First-principles data

1. bare AlN(10$\bar{1}$0) surface, surface Al atom (bonded to 3 N, and to B of the adsorbate; level with the adsorbate-free surface's top heavy atom) beside reacted B2H6 (rearranged), coverage 1.08 × 10¹⁴ cm⁻²: r²SCAN+rVV10 (remark: other products may be lower) smallest bonded Al–N distance 1.86 angstrom, largest bond length d(Al–N) 1.87 angstrom, Al–B(ads) bond length 2.35 angstrom